Simulation summary

At the DFT (r2SCAN) level, Cu at the fcc Ir Σ9 (114)[1-10] symmetric tilt GB (areal solute density 1/1.25 nm⁻²) (remark: this method missed its lab check) shows a solute segregation energy to the lowest-energy site from a substitutional site in bulk Ir (negative if bound) of -0.46 eV.